We ran SCAN on In3AlSb3As (Pmmm) and found that its N(E) within ~0.4 eV of E_F is 0.481 states/eV per atom.
When the point defect V_B (q = 0) (site 1 of 2) in hexagonal CrFeB4 (No. 187) (24-atom supercell) is calculated with PBE, the N(E) within ~0.4 eV of E_F is 0.508 states/eV per atom, the near-E_F spin polarization is -2.38 % and the maximum atom-resolved spin moment is 0.820 μB.
We ran r²SCAN on Br substituting for S (site 3 of 3) in NbWS3Se (P3m1) (8.33% Br) and found that its N(E) within ~0.4 eV of E_F is 0.305 states/eV per atom.
When the point defect Ga_Li in hexagonal LiZn3 (No. 194) (substituted fraction x = 1/6) is calculated with PBEsol, the N(E) within ~0.4 eV of E_F is 0.221 states/eV per atom.
We ran r2SCAN+rVV10 on orthorhombic Hf2TiC3 (No. 65) and found that its N(E) within ~0.4 eV of E_F is 0.126 states/eV per atom.
When monoclinic ordered PtSi0.75Ge0.25 (No. 6) is calculated with PBE, the N(E) within ~0.4 eV of E_F is 0.246 states/eV per atom.
We ran PBE on a neutral Se vacancy in PtSeTe (P3m1) (27-atom cell) (remark: doubtful) and found that its N(E) within ~0.4 eV of E_F is 0.359 states/eV per atom.
When face-centered cubic Pt is calculated with PBEsol, the N(E) within ~0.4 eV of E_F is 1.492 states/eV per atom.
We ran optB88-vdW on a neutral As-on-Nb antisite in NbAsP (C2/m) (36-atom cell) and found that its N(E) within ~0.4 eV of E_F is 0.251 states/eV per atom.
When the point defect Ga_Al (site 2 of 3) in orthorhombic ReAl6 (No. 63) (substituted fraction x = 1/24) is calculated with PBE, the N(E) within ~0.4 eV of E_F is 0.251 states/eV per atom.
We ran PBEsol on the point defect B_N (next to 4 Nb and 2 Ta) in orthorhombic ordered Ta0.25Nb0.75N (No. 42) (dopant: B, 12.5%) and found that its N(E) within ~0.4 eV of E_F is 0.340 states/eV per atom.
We ran PBE on As substituting for S (site 2 of 3) in Cd6S5Se (P-3m1) (1 in 15) (remark: doubtful) and found that its N(E) within ~0.4 eV of E_F is 0.183 states/eV per atom.
We ran PBEsol on a neutral Zr vacancy in alpha-ZrSi (Pnma) (32-atom cell) and found that its N(E) within ~0.4 eV of E_F is 0.400 states/eV per atom.
We ran r²SCAN on a neutral Nb vacancy (site 2 of 3) in TaNb5As6 (P-6m2) (36-atom cell) and found that its N(E) within ~0.4 eV of E_F is 0.496 states/eV per atom.
We ran WC on orthorhombic CoPt2CuAl8 (No. 65) and found that its N(E) within ~0.4 eV of E_F is 0.451 states/eV per atom.
We ran PBEsol on RuWO5 (Amm2) and found that its N(E) within ~0.4 eV of E_F is 0.258 states/eV per atom.
When rutile CrO2 (No. 136) is calculated with r²SCAN, the N(E) within ~0.4 eV of E_F is 0.242 states/eV per atom, the near-E_F spin polarization is 99.99 % and the maximum atom-resolved spin moment is 2.266 μB.
We ran PBE on tetragonal ScTiN2 (No. 123) and found that its N(E) within ~0.4 eV of E_F is 0.292 states/eV per atom and its ω_max(Γ) of the simulation cell is 583.3 cm⁻¹.
When the point defect H_i (q = 0) in monoclinic ordered Si2.5Ge0.5C2 (No. 8) (30-atom supercell) is calculated with PBE+D3(BJ), the N(E) within ~0.4 eV of E_F is 0.053 states/eV per atom.
We ran PBEsol on the point defect V_Ta (q = 0) in cubic Ta3SiC4 (No. 215) (32-atom supercell) and found that its N(E) within ~0.4 eV of E_F is 0.454 states/eV per atom.
When monoclinic ZrMoSeTe3 (No. 6) is calculated with PBEsol, the N(E) within ~0.4 eV of E_F is 0.418 states/eV per atom.
When AlCu (P63/mmc) is calculated with r²SCAN, the N(E) within ~0.4 eV of E_F is 0.220 states/eV per atom.
We ran r²SCAN on the point defect Sr_Rb in cubic ordered Cs0.5Rb0.5SbO3 (No. 225) (substituted fraction x = 1/4) and found that its N(E) within ~0.4 eV of E_F is 0.030 states/eV per atom.
When tetragonal ordered Mo0.75W0.25GeSi (No. 107) is calculated with PBEsol, the N(E) within ~0.4 eV of E_F is 0.179 states/eV per atom and the mixing enthalpy with respect to I4mm WGeSi and I4mm MoGeSi is -1.073 meV per atom.
We ran GFN1-xTB (tight binding) on the point defect Ge_Si (q = 0) (next to 1 C) in rhombohedral Si2CGe (No. 160) (28-atom supercell) and found that its N(E) within ~0.4 eV of E_F is 0.139 states/eV per atom.
When HfTeS2 (P21/m) is calculated with PBE+D3(BJ), the N(E) within ~0.4 eV of E_F is 0.105 states/eV per atom.
When delta-TiH2 is calculated with r2SCAN+rVV10, the N(E) within ~0.4 eV of E_F is 0.450 states/eV per atom.
We ran TPSS on CoCu5S8 (R-3m) and found that its N(E) within ~0.4 eV of E_F is 0.735 states/eV per atom.
We ran r2SCAN+SOC on the point defect As_Ge (site 2 of 2) in R8 Ge (No. 148) (substituted fraction x = 1/32) and found that its N(E) within ~0.4 eV of E_F is 0.164 states/eV per atom.
We ran PBE+D3(BJ) on In substituting for W in TaWSe4 (P-6m2) (1 in 4) and found that its N(E) within ~0.4 eV of E_F is 0.622 states/eV per atom.
When the point defect Sb_Ge (next to 4 Si) in rhombohedral ordered Si0.5Ge0.4Sn0.1 (No. 160) (dopant: Sb, 8.33%) is calculated with PBEsol, the N(E) within ~0.4 eV of E_F is 0.184 states/eV per atom.
We ran LDA on S substituting for C in HfC (I4/mmm) (under +0.5% of biaxial strain in the (001) plane, 1 in 16) and found that its N(E) within ~0.4 eV of E_F is 0.174 states/eV per atom.